Calculated properties

| crystal | system | method | remark | result |
|---|---|---|---|---|
| polar orthorhombic (Pca21) HfO2 with N on 1.56% of the anion sites and F on 1.56% of the anion sites | stress-free, Hf32O62NF cell, uniform polarization reversal through the tetragonal structure | r2SCAN+rVV10 | - | mean anion–cation relative displacement 0.565 Å; effective charge per anion over the polarization reversal path -1.91 e |
| AlN, layered hexagonal, buckling suppressed by constraint, cation-site dopants Be (8.33%) and Zr (8.33%) | stress-free, Al40Be4Zr4N48 SQS supercell, one configuration | r2SCAN | not checked against measurements | a lattice parameter 3.304 Å; c-axis lattice parameter 4.253 Å |
| siloxane-terminated α-quartz SiO2(0001) | band of the antisymmetric deformation of CH3 bonded to N (4 modes per cell) at the reacting site after the step SiMe3(NMe2) → SiMe3* + NMe2*, cell covering 1.4 square nanometres | r2SCAN+rVV10 | such values missed their lab check in r2SCAN+rVV10; the product may have lower forms | ω_harm (lowest mode of the band) 1480 cm⁻¹; harmonic frequency ω of the band's highest-frequency mode 1519 cm⁻¹; harmonic infrared absorption frequency for surface-normal polarisation 1506 cm⁻¹; ν̃_harm for in-plane polarised light 1494 cm⁻¹ |
| initially bare Au(100), after adsorbing 3.0 H per nm² | 1.34 nm² cell | r2SCAN+rVV10 | from a provisional projection | mean H-Au ICOHP for added H bonded to 2 Au -2.05 eV; mean ICOBI per H–Au bond, added H with 2 Au neighbours 0.29 |